| formula | symmetry | system | theory | remark | formation energy [eV/atom] | measured |
|---|---|---|---|---|---|---|
| In2LiAgSe4 | I-4 | - | rev-vdW-DF2 | - | -0.6 | - |
| KAlO2 | P63/mmc | - | LDA | - | -2.7 | KAlO2 (Pbca): formation enthalpy = -1141 kJ/mol (298 K) |
| Sc2TiN | Immm | - | r²SCAN | - | -1.1 | - |
| Zr3Pb | P63/mmc | - | PET-OMAD-S (machine-learned potential) | - | -0.2 | - |
| NiFe4Cr | F-43m | - | r²SCAN | - | 0.4 | - |
| MgSrK2P2 | P-4m2 | - | HSE | - | -0.7 | - |
| Ga3Cd3Sb3SeS2 | Cm | - | LDA | doubtful: it includes the strain energy of another functional's geometry | -0.4 | - |
| InCo2Ta | Fm-3m | - | MACE-MPA-0 (machine-learned potential) | - | -0.1 | - |
| HgSrF4 | P4/nmm | 2 + 2 superlattice | GGA-PBEsol | - | -2.7 | - |
| AlW3Zr2 | R-3m | - | LDA+SOC | doubtful: it includes the strain energy of another functional's geometry | -0.2 | - |
| RhNaTe2 | R-3m | - | LDA | - | -0.5 | - |
| SnTiBa2O6 | Fm-3m | - | MACE-MPA-0 (machine-learned potential) | - | -2.8 | - |
| AuCs5O2Te | P4/mmm | - | LDA | - | -1.2 | - |
| Rb4BeAs2 | R-3m | - | GAM | doubtful: it includes the strain energy of another functional's geometry | -0.1 | - |
| TiSiTa2C4 | P2/m | - | r²SCAN+D3(BJ)+SOC | - | -0.4 | - |
| InCu2 | I4/mmm | - | GGA-PBEsol | - | 0.0 | InCu2 (η, P63/mmc): formation enthalpy = -24 kJ/mol |
| Au2InAsTe4 | P1 | - | GGA-PBEsol | - | 0.0 | - |
| Ga2Cu2ZrY | P-6m2 | - | r²SCAN-L | - | -0.5 | - |
| ZrHfN | Pmn2_1 | - | LDA | doubtful: it includes the strain energy of another functional's geometry | -1.5 | - |
| IrCoRuW | Pmmm | - | MS-B86bl | doubtful: it includes the strain energy of another functional's geometry | -0.2 | - |
| dipotassium tellurate (K2TeO4) | I4/mmm | - | LDA | doubtful: it includes the strain energy of another functional's geometry | -1.7 | - |
| dicobalt boride (Co2B) | I4/mcm | - | SCAN | doubtful: it includes the strain energy of another functional's geometry | -0.2 | - |
| VTiGe | I4/mmm | - | GGA-PBEsol | - | -0.6 | - |
| Ga3In4P2As5 | R3m | - | LDA | doubtful: it includes the strain energy of another functional's geometry | -0.2 | - |